Computed values

Compound & Space group & Functional & Result \\
\hline
Sc3MgPt2 & Pmc21 & DFT-r2SCAN & absorptive part of the interband relative permittivity at 0.5 eV 83; absorptive part of the interband relative permittivity at 0.75 eV 44; absorptive part of the interband relative permittivity at 1 eV 34; absorptive part of the interband relative permittivity at 1.25 eV 21; absorptive part of the interband relative permittivity at 1.5 eV 20; absorptive part of the interband relative permittivity at 2 eV 15 \\
La2PdAu3Ge4 & P4mm & DFT-r2SCAN & absorptive part of the interband relative permittivity at 0.5 eV 55; absorptive part of the interband relative permittivity at 0.75 eV 32; absorptive part of the interband relative permittivity at 1 eV 28; absorptive part of the interband relative permittivity at 1.25 eV 18; absorptive part of the interband relative permittivity at 1.5 eV 17; absorptive part of the interband relative permittivity at 2 eV 19 \\
orthorhombic Y₄Ir₃Ge & Pmm2, orthorhombic & DFT-r2SCAN & absorptive part of the interband relative permittivity at 0.5 eV 57; absorptive part of the interband relative permittivity at 0.75 eV 52; absorptive part of the interband relative permittivity at 1 eV 36; absorptive part of the interband relative permittivity at 1.25 eV 34; absorptive part of the interband relative permittivity at 1.5 eV 29; absorptive part of the interband relative permittivity at 2 eV 24 \\
Zr3NbIn2 & Cmmm & DFT-r2SCAN & absorptive part of the interband relative permittivity at 0.5 eV 49; absorptive part of the interband relative permittivity at 0.75 eV 43; absorptive part of the interband relative permittivity at 1 eV 36; absorptive part of the interband relative permittivity at 1.25 eV 29; absorptive part of the interband relative permittivity at 1.5 eV 27; absorptive part of the interband relative permittivity at 2 eV 27 \\
MgRh4Sn3 & I4/mmm & DFT-r2SCAN & absorptive part of the interband relative permittivity at 3 eV 11; absorptive part of the interband relative permittivity at 5 eV 7.6 \\
orthorhombic Mg₈Au₂In₃ & Cmmm, orthorhombic & DFT-r2SCAN & absorptive part of the interband relative permittivity at 0.5 eV 104; absorptive part of the interband relative permittivity at 0.75 eV 60; absorptive part of the interband relative permittivity at 1 eV 42; absorptive part of the interband relative permittivity at 1.25 eV 34; absorptive part of the interband relative permittivity at 1.5 eV 27; absorptive part of the interband relative permittivity at 2 eV 17 \\
hexagonal Mg₃RhIn₃Ge₂ & P-62m, hexagonal & DFT-r2SCAN & absorptive part of the interband relative permittivity at 0.5 eV 10; absorptive part of the interband relative permittivity at 0.75 eV 13; absorptive part of the interband relative permittivity at 1 eV 21; absorptive part of the interband relative permittivity at 1.25 eV 27; absorptive part of the interband relative permittivity at 1.5 eV 30; absorptive part of the interband relative permittivity at 2 eV 28 \\
BaRh6Ge4 & P-6m2 & DFT-r2SCAN & absorptive part of the interband relative permittivity at 3 eV 14; absorptive part of the interband relative permittivity at 5 eV 7.9 \\
tetragonal Y₂InSn & P4/mmm, tetragonal & DFT-r2SCAN & absorptive part of the interband relative permittivity at 0.5 eV 58; absorptive part of the interband relative permittivity at 0.75 eV 28; absorptive part of the interband relative permittivity at 1 eV 26; absorptive part of the interband relative permittivity at 1.25 eV 17; absorptive part of the interband relative permittivity at 1.5 eV 15; absorptive part of the interband relative permittivity at 2 eV 18 \\
tetragonal Ba₂SnBi₄ & I4/mmm, tetragonal & r2SCAN+rVV10 & absorptive part of the interband relative permittivity at 0.5 eV 85; absorptive part of the interband relative permittivity at 0.75 eV 42; absorptive part of the interband relative permittivity at 1 eV 24; absorptive part of the interband relative permittivity at 1.25 eV 18; absorptive part of the interband relative permittivity at 1.5 eV 16; absorptive part of the interband relative permittivity at 2 eV 9.9 \\
BaAuO2 & P63/mmc & DFT-r2SCAN & absorptive part of the interband relative permittivity at 0.5 eV 3.5; absorptive part of the interband relative permittivity at 0.75 eV 0.36; absorptive part of the interband relative permittivity at 1 eV 0.03; absorptive part of the interband relative permittivity at 1.25 eV 0.00; absorptive part of the interband relative permittivity at 1.5 eV 0.24; absorptive part of the interband relative permittivity at 2 eV 4.0 \\
triclinic RhNb₃S₆ & P-1, triclinic & DFT-r2SCAN & absorptive part of the interband relative permittivity at 3 eV 10; absorptive part of the interband relative permittivity at 5 eV 8.7 \\
orthorhombic Ag₅Bi & Cmmm, orthorhombic & DFT-r2SCAN & absorptive part of the interband relative permittivity at 3 eV 8.3; absorptive part of the interband relative permittivity at 5 eV 4.8 \\
tetragonal V₂CoIr₂CuAl₂ & P-4m2, tetragonal & DFT-r2SCAN & absorptive part of the interband relative permittivity at 0.5 eV 13; absorptive part of the interband relative permittivity at 0.75 eV 27; absorptive part of the interband relative permittivity at 1 eV 39; absorptive part of the interband relative permittivity at 1.25 eV 41; absorptive part of the interband relative permittivity at 1.5 eV 28; absorptive part of the interband relative permittivity at 2 eV 15 \\
orthorhombic MnZr₂N₃ & Immm, orthorhombic & DFT-r2SCAN & absorptive part of the interband relative permittivity at 0.5 eV 32; absorptive part of the interband relative permittivity at 0.75 eV 18; absorptive part of the interband relative permittivity at 1 eV 9.6; absorptive part of the interband relative permittivity at 1.25 eV 6.0; absorptive part of the interband relative permittivity at 1.5 eV 6.1; absorptive part of the interband relative permittivity at 2 eV 11 \\
orthorhombic BaCaSi₄ & Pbam, orthorhombic & DFT-r2SCAN & absorptive part of the interband relative permittivity at 3 eV 7.8; absorptive part of the interband relative permittivity at 5 eV 6.7 \\
rhombohedral Pd₂Cu₂Sb & R-3m, rhombohedral & DFT-r2SCAN & absorptive part of the interband relative permittivity at 0.5 eV 35; absorptive part of the interband relative permittivity at 0.75 eV 27; absorptive part of the interband relative permittivity at 1 eV 16; absorptive part of the interband relative permittivity at 1.25 eV 12; absorptive part of the interband relative permittivity at 1.5 eV 9.4; absorptive part of the interband relative permittivity at 2 eV 7.3 \\
tetragonal YRh₄Zn₃ & P4/mmm, tetragonal & DFT-r2SCAN & absorptive part of the interband relative permittivity at 0.5 eV 57; absorptive part of the interband relative permittivity at 0.75 eV 37; absorptive part of the interband relative permittivity at 1 eV 28; absorptive part of the interband relative permittivity at 1.25 eV 18; absorptive part of the interband relative permittivity at 1.5 eV 15; absorptive part of the interband relative permittivity at 2 eV 20 \\
Ca2Au4ZnSi3 & P-4m2 & DFT-r2SCAN & absorptive part of the interband relative permittivity at 3 eV 9.1; absorptive part of the interband relative permittivity at 5 eV 6.1 \\
orthorhombic Zr₄AlN₂ & Cmcm, orthorhombic & DFT-r2SCAN & absorptive part of the interband relative permittivity at 0.5 eV 43; absorptive part of the interband relative permittivity at 0.75 eV 35; absorptive part of the interband relative permittivity at 1 eV 28; absorptive part of the interband relative permittivity at 1.25 eV 24; absorptive part of the interband relative permittivity at 1.5 eV 24; absorptive part of the interband relative permittivity at 2 eV 17 \\
orthorhombic BaRhAs₂ & Fmm2, orthorhombic & DFT-r2SCAN & absorptive part of the interband relative permittivity at 0.5 eV 24; absorptive part of the interband relative permittivity at 0.75 eV 17; absorptive part of the interband relative permittivity at 1 eV 20; absorptive part of the interband relative permittivity at 1.25 eV 18; absorptive part of the interband relative permittivity at 1.5 eV 11; absorptive part of the interband relative permittivity at 2 eV 11 \\
tetragonal Y₄Ag₃Al & P4/mmm, tetragonal & DFT-r2SCAN & absorptive part of the interband relative permittivity at 3 eV 8.9; absorptive part of the interband relative permittivity at 5 eV 4.6 \\
tetragonal Y₂AuGe₂ & P4/mbm, tetragonal & DFT-r2SCAN & absorptive part of the interband relative permittivity at 0.5 eV 19; absorptive part of the interband relative permittivity at 0.75 eV 23; absorptive part of the interband relative permittivity at 1 eV 19; absorptive part of the interband relative permittivity at 1.25 eV 21; absorptive part of the interband relative permittivity at 1.5 eV 19; absorptive part of the interband relative permittivity at 2 eV 20 \\
rhombohedral SrNiSi₂ & R-3m, rhombohedral & DFT-r2SCAN & absorptive part of the interband relative permittivity at 3 eV 9.4; absorptive part of the interband relative permittivity at 5 eV 9.1 \\